Calculated properties

r2SCAN+U run on Al2TiVO6 (P1) finished: theoretical density = 4.36 g cm⁻³
r2SCAN+D4 run on gallane (#14) finished: theoretical density = 2.12 g cm⁻³, energy above the lowest-energy combination of other phases = 165 meV per atom
r²SCAN run on SrCa2SbN (#123) finished: theoretical density = 4.11 g cm⁻³, energy above the lowest-energy combination of other phases = 21 meV per atom, crystal binding energy relative to isolated atoms = 3.88 eV/atom
r²SCAN run on indium nitride finished: theoretical density = 6.86 g cm⁻³ [expt.: density 6.81 g/cm³ (298 K)]
r²SCAN run on BaEu2PdO5 (#127) finished: theoretical density = 7.97 g cm⁻³, energy above the lowest-energy combination of other phases = -9 meV per atom, crystal binding energy relative to isolated atoms = 5.31 eV/atom
r2SCAN+U run on Ag2CrF6 (#5) finished: theoretical density = 4.98 g cm⁻³, energy above the lowest-energy combination of other phases = 37 meV per atom, DOS at E_F = 0.36 per eV per atom
r2SCAN+U run on CrReO4 (#65) finished: theoretical density = 8.00 g cm⁻³, energy above the lowest-energy combination of other phases = 51 meV per atom, DOS at E_F = 0.07 per eV per atom
r²SCAN run on SrCaHf2O6 (#26) finished: theoretical density = 7.31 g cm⁻³, energy above the lowest-energy combination of other phases = 10 meV per atom, crystal binding energy relative to isolated atoms = 7.01 eV/atom
r2SCAN+rVV10 run on 1T-manganese dioxide (#164) finished: theoretical density = 4.64 g cm⁻³, energy above the lowest-energy combination of other phases = 91 meV per atom, crystal binding energy relative to isolated atoms = 5.04 eV/atom [expt.: MnO2 (phase not stated): cohesive energy 1299.1 kJ/mol (298 K); MnO2 (pyrolusite, P42/mnm): density 5 g/cm³]
r2SCAN+rVV10 run on cinnabar (mercury sulfide) (#154) finished: theoretical density = 8.11 g cm⁻³, energy above the lowest-energy combination of other phases = -158 meV per atom, crystal binding energy relative to isolated atoms = 2.15 eV/atom [expt.: density 8.12 g/cm³ (cinnabar, 293 K); HgS (phase not stated): cohesive energy 398.3 kJ/mol (298 K)]
r2SCAN+D4 run on As5N2S8Br5 (#1) finished: theoretical density = 3.15 g cm⁻³, energy above the lowest-energy combination of other phases = 200 meV per atom
r2SCAN+rVV10 run on (N4H4)(Cl2)2 (#2) finished: theoretical density = 1.78 g cm⁻³, energy above the lowest-energy combination of other phases = 389 meV per atom, crystal binding energy relative to isolated atoms = 2.86 eV/atom
r²SCAN run on chalcopyrite-type zinc tin antimonide finished: theoretical density = 5.63 g cm⁻³, energy above the lowest-energy combination of other phases = -38 meV per atom, crystal binding energy relative to isolated atoms = 2.57 eV/atom [expt.: density 5.752 g/cm³ (chalcopyrite, X-ray)]
r²SCAN run on Rb2Al2H3 (#12) finished: theoretical density = 2.13 g cm⁻³, crystal binding energy relative to isolated atoms = 2.40 eV/atom
r2SCAN+rVV10 run on Cs2RbAu3As2 (#166) finished: theoretical density = 7.12 g cm⁻³, crystal binding energy relative to isolated atoms = 3.05 eV/atom
r2SCAN+rVV10 run on TlCdF3 (Pnma) finished: theoretical density = 7.74 g cm⁻³, energy above the lowest-energy combination of other phases = 30 meV per atom, crystal binding energy relative to isolated atoms = 3.52 eV/atom [expt.: TlCdF3 (perovskite (cubic), Pm-3m): density 7.309 g/cm³ (298 K, X-ray)]
r²SCAN run on AcTaO4 (#88) finished: theoretical density = 8.54 g cm⁻³, energy above the lowest-energy combination of other phases = 25 meV per atom, crystal binding energy relative to isolated atoms = 7.31 eV/atom
r²SCAN run on NaSbF6 (Fm-3m) finished: theoretical density = 2.99 g cm⁻³, energy above the lowest-energy combination of other phases = 7 meV per atom, crystal binding energy relative to isolated atoms = 3.84 eV/atom
r2SCAN+rVV10 run on cesium tin iodide (#167) finished: theoretical density = 4.55 g cm⁻³, energy above the lowest-energy combination of other phases = 23 meV per atom, crystal binding energy relative to isolated atoms = 2.77 eV/atom
r²SCAN run on pyrochlore lutetium titanate finished: theoretical density = 7.41 g cm⁻³, energy above the lowest-energy combination of other phases = 19 meV per atom, crystal binding energy relative to isolated atoms = 7.04 eV/atom [expt.: density 7290 kg/m³, or 7.29 g/cm³]
r²SCAN run on Li7Sc2U2N8 (I4/mmm) finished: theoretical density = 4.70 g cm⁻³, energy above the lowest-energy combination of other phases = 171 meV per atom, crystal binding energy relative to isolated atoms = 4.74 eV/atom, DOS at E_F = 0.23 per eV per atom
r2SCAN+rVV10 run on KC5F3 (#147) finished: theoretical density = 2.77 g cm⁻³, energy above the lowest-energy combination of other phases = 195 meV per atom, crystal binding energy relative to isolated atoms = 5.71 eV/atom
PBE run on Hf5Sn2S12 (#12), nonmagnetic calculation finished: theoretical density = 4.29 g cm⁻³, crystal binding energy relative to isolated atoms = 5.28 eV/atom
r²SCAN run on CaCu5 (#191) finished: theoretical density = 6.72 g cm⁻³, energy above the lowest-energy combination of other phases = -30 meV per atom, crystal binding energy relative to isolated atoms = 3.71 eV/atom, DOS at E_F = 0.38 per eV per atom
r2SCAN+rVV10 run on CsSrBrCl2 (#132) finished: theoretical density = 3.36 g cm⁻³, crystal binding energy relative to isolated atoms = 3.91 eV/atom
r²SCAN run on CaGeOsO5 (C2/c) finished: theoretical density = 6.45 g cm⁻³, energy above the lowest-energy combination of other phases = 40 meV per atom, crystal binding energy relative to isolated atoms = 5.48 eV/atom
r²SCAN run on PaIrSe4 (#10) finished: theoretical density = 7.92 g cm⁻³, energy above the lowest-energy combination of other phases = -15 meV per atom, crystal binding energy relative to isolated atoms = 4.98 eV/atom
r2SCAN+rVV10 run on GaSeBr (#156) finished: theoretical density = 4.64 g cm⁻³, energy above the lowest-energy combination of other phases = 13 meV per atom, crystal binding energy relative to isolated atoms = 3.22 eV/atom [expt.: GaSeBr (phase not stated): density 3.96 g/cm³]
r²SCAN run on AlHTe (#43) finished: theoretical density = 3.30 g cm⁻³, crystal binding energy relative to isolated atoms = 2.99 eV/atom
r²SCAN run on silver antimony telluride (#166) finished: theoretical density = 7.10 g cm⁻³, DOS at E_F = 0.225 per eV per atom [expt.: AgSbTe2 (Fm-3m): density 7.12 g/cm³ (composition may be Ag19Sb29Te52)]
r²SCAN run on Si (P2/m) finished: theoretical density = 2.08 g cm⁻³, energy above the lowest-energy combination of other phases = 138 meV per atom [expt.: Si (Fd-3m): density 2.3283 g/cm³ (293 K)]
r²SCAN run on CsCo2F7 (#55) finished: theoretical density = 4.23 g cm⁻³, energy above the lowest-energy combination of other phases = 19 meV per atom, crystal binding energy relative to isolated atoms = 3.99 eV/atom